[PBEsol + non-self-consistent spin-orbit coupling on rescaled r²SCAN geometries] IrAl (space group Pm3̄m), free-standing 0.59 nm diameter [100] nanowire, periodic Al₃Ir₃ cell of 6 atoms, current parallel to the wire, at 300 K (remark: not checked against measurements; functionals differ widely on its moments; its moments gain little, and may vanish with more k-points): conductance in the ballistic limit = 4.15 G₀, specific ballistic conductance Gb/A = 1.20 ×10¹⁵ S/m², ratio of ballistic conductance per cross-sectional area to that of the bulk = 3.68, electrical conductivity normalized to the bulk value for the same constant relaxation time = 2.08
[PBEsol on rescaled r²SCAN geometries] gold (space group Fm3̄m), free-standing 1.07 nm diameter [100] nanowire, periodic cell of 21 atoms, current parallel to the wire, at 300 K (remark: not checked against measurements): conductance in the ballistic limit = 11.0 G₀, specific ballistic conductance Gb/A = 0.975 ×10¹⁵ S/m², ratio of ballistic conductance per cross-sectional area to that of the bulk = 1.10, electrical conductivity normalized to the bulk value for the same constant relaxation time = 0.918
[PBEsol on rescaled r²SCAN geometries] PtSi (space group Pnma), free-standing 0.46 nm diameter [010] nanowire, 4 atoms per repeat, as Pt2Si2, 300 K, current along the wire (remark: not checked against measurements; the relaxation wasn't fully converged; functionals differ widely on its moments; its moments gain little, and may vanish with more k-points; another spin state competes): conductance in the ballistic limit = 4.51 G₀, specific ballistic conductance Gb/A = 2.11 ×10¹⁵ S/m², ratio of ballistic conductance per cross-sectional area to that of the bulk = 4.86, electrical conductivity normalized to the bulk value for the same constant relaxation time = 3.36
[PBEsol + non-self-consistent spin-orbit coupling on rescaled r²SCAN geometries] niobium (space group Im3̄m), free-standing 0.99 nm diameter [111] nanowire, periodic cell of 12 atoms, current parallel to the wire, at 300 K (remark: not checked against measurements; the relaxation wasn't fully converged; functionals differ widely on its moments): ballistic-limit conductance (chemical potential shift Δμ = -0.2 eV) = 8.51 G₀, ballistic-limit conductance (chemical potential shift Δμ = -0.1 eV) = 12.1 G₀, ballistic-limit conductance (chemical potential shift Δμ = +0.1 eV) = 9.21 G₀, ballistic-limit conductance (chemical potential shift Δμ = +0.2 eV) = 10.4 G₀
[r2SCAN] NiSi2 (space group Fm-3m), free-standing 0.86 nm diameter [100] nanowire, 24 atoms per repeat, as Ni8Si16, 300 K, current along the wire (remark: not checked against measurements; magnetic here, unlike the bulk, perhaps spuriously; another spin state competes): conductance in the ballistic limit = 4.79 G₀, specific ballistic conductance Gb/A = 0.641 ×10¹⁵ S/m², ratio of ballistic conductance per cross-sectional area to that of the bulk = 1.23, electrical conductivity normalized to the bulk value for the same constant relaxation time = 0.699, majority-spin fraction of the ballistic conductance = 54 %
[PBEsol + non-self-consistent spin-orbit coupling on rescaled r²SCAN geometries] rhodium aluminide (space group Pm3̄m), free-standing 0.57 nm diameter [110] nanowire, periodic Al₄Rh₄ cell of 8 atoms, current parallel to the wire, at 300 K (remark: not checked against measurements): conductance in the ballistic limit = 2.95 G₀, specific ballistic conductance Gb/A = 0.916 ×10¹⁵ S/m², ratio of ballistic conductance per cross-sectional area to that of the bulk = 2.17, electrical conductivity normalized to the bulk value for the same constant relaxation time = 1.72
[PBEsol] cobalt aluminide (space group Pm3̄m), free-standing 1.26 nm diameter [111] nanowire, periodic Al₂₇Co₂₇ cell of 54 atoms, current parallel to the wire, at 300 K (remark: not checked against measurements; functionals differ widely on its moments; the k-mesh may miscount a channel): ballistic-limit conductance (chemical potential shift Δμ = -0.2 eV) = 9.39 G₀, ballistic-limit conductance (chemical potential shift Δμ = -0.1 eV) = 6.85 G₀, ballistic-limit conductance (chemical potential shift Δμ = +0.1 eV) = 8.40 G₀, ballistic-limit conductance (chemical potential shift Δμ = +0.2 eV) = 7.24 G₀
[PBEsol + non-self-consistent spin-orbit coupling on rescaled r²SCAN geometries] IrSi (space group Pnma), free-standing 0.47 nm diameter [010] nanowire, 4 atoms per repeat, as Ir2Si2, 300 K, current along the wire (remark: not checked against measurements): conductance in the ballistic limit = 1.71 G₀, specific ballistic conductance Gb/A = 0.767 ×10¹⁵ S/m², ratio of ballistic conductance per cross-sectional area to that of the bulk = 1.13, electrical conductivity normalized to the bulk value for the same constant relaxation time = 1.55
[PBEsol on rescaled r²SCAN geometries] niobium phosphide (space group I4₁md), free-standing 0.61 nm diameter [100] nanowire, periodic Nb₃P₃ cell of 6 atoms, current parallel to the wire, at 300 K (remark: not checked against measurements): ballistic-limit conductance (chemical potential shift Δμ = -0.2 eV) = 5.00 G₀, ballistic-limit conductance (chemical potential shift Δμ = -0.1 eV) = 4.93 G₀, ballistic-limit conductance (chemical potential shift Δμ = +0.1 eV) = 4.99 G₀, ballistic-limit conductance (chemical potential shift Δμ = +0.2 eV) = 4.78 G₀
[r2SCAN] ruthenium (space group P6₃/mmc), free-standing 0.49 nm diameter [0001] nanowire, periodic cell of 6 atoms, current parallel to the wire, at 300 K (remark: not checked against measurements; magnetic here, unlike the bulk, perhaps spuriously): ballistic-limit conductance (chemical potential shift Δμ = -0.2 eV) = 3.21 G₀, ballistic-limit conductance (chemical potential shift Δμ = -0.1 eV) = 3.52 G₀, ballistic-limit conductance (chemical potential shift Δμ = +0.1 eV) = 4.00 G₀, ballistic-limit conductance (chemical potential shift Δμ = +0.2 eV) = 4.14 G₀
[r2SCAN] ruthenium monosilicide (space group Pm3̄m), free-standing 0.56 nm diameter [111] nanowire, periodic Ru₅Si₅ cell of 10 atoms, current parallel to the wire, at 300 K (remark: not checked against measurements; magnetic here, unlike the bulk, perhaps spuriously): ballistic-limit conductance (chemical potential shift Δμ = -0.2 eV) = 1.20 G₀, ballistic-limit conductance (chemical potential shift Δμ = -0.1 eV) = 1.03 G₀, ballistic-limit conductance (chemical potential shift Δμ = +0.1 eV) = 1.99 G₀, ballistic-limit conductance (chemical potential shift Δμ = +0.2 eV) = 2.67 G₀
[RPBE on rescaled PBEsol geometries] cobalt (space group P6₃/mmc), free-standing 0.43 nm diameter [10-10] nanowire, periodic cell of 6 atoms, current parallel to the wire, at 300 K (remark: not checked against measurements; a lower magnetic state may have been missed): ballistic-limit conductance (chemical potential shift Δμ = -0.2 eV) = 1.99 G₀, ballistic-limit conductance (chemical potential shift Δμ = -0.1 eV) = 2.02 G₀, ballistic-limit conductance (chemical potential shift Δμ = +0.1 eV) = 3.77 G₀, ballistic-limit conductance (chemical potential shift Δμ = +0.2 eV) = 3.58 G₀
[RPBE on rescaled r²SCAN geometries] Ru2Si (space group Pnma), free-standing 0.45 nm diameter [010] nanowire, 5 atoms per repeat, as Ru3Si2, 300 K, current along the wire (remark: not checked against measurements): conductance in the ballistic limit = 1.81 G₀, specific ballistic conductance Gb/A = 0.845 ×10¹⁵ S/m², ratio of ballistic conductance per cross-sectional area to that of the bulk = 1.14, electrical conductivity normalized to the bulk value for the same constant relaxation time = 1.89, majority-spin fraction of the ballistic conductance = 44 %
[RPBE on rescaled PBEsol geometries] platinum (space group Fm3̄m), free-standing 1.48 nm diameter [100] nanowire, periodic cell of 45 atoms, current parallel to the wire, at 300 K (remark: not checked against measurements; the k-mesh may miscount a channel): ballistic-limit conductance (chemical potential shift Δμ = -0.2 eV) = 22.0 G₀, ballistic-limit conductance (chemical potential shift Δμ = -0.1 eV) = 22.0 G₀, ballistic-limit conductance (chemical potential shift Δμ = +0.1 eV) = 21.1 G₀, ballistic-limit conductance (chemical potential shift Δμ = +0.2 eV) = 21.1 G₀
[RPBE on rescaled r²SCAN geometries] silver (space group Fm3̄m), free-standing 0.55 nm diameter [110] nanowire, periodic cell of 4 atoms, current parallel to the wire, at 300 K (remark: not checked against measurements): conductance in the ballistic limit = 3.00 G₀, specific ballistic conductance Gb/A = 0.928 ×10¹⁵ S/m², ratio of ballistic conductance per cross-sectional area to that of the bulk = 1.07, electrical conductivity normalized to the bulk value for the same constant relaxation time = 1.04
[RPBE on rescaled r²SCAN geometries] Mo₃Al (space group Pm3̄n), free-standing 0.42 nm diameter [111] nanowire, periodic Al₂Mo₆ cell of 8 atoms, current parallel to the wire, at 300 K (remark: not checked against measurements; partly reconstructed from the ideal cut; functionals differ widely on its moments; its moments gain little, and may vanish with more k-points): conductance in the ballistic limit = 0.786 G₀, specific ballistic conductance Gb/A = 0.424 ×10¹⁵ S/m², ratio of ballistic conductance per cross-sectional area to that of the bulk = 0.844, electrical conductivity normalized to the bulk value for the same constant relaxation time = 0.558, proportion of the ballistic conductance G_bal in the spin channel with the higher transmission = 98 %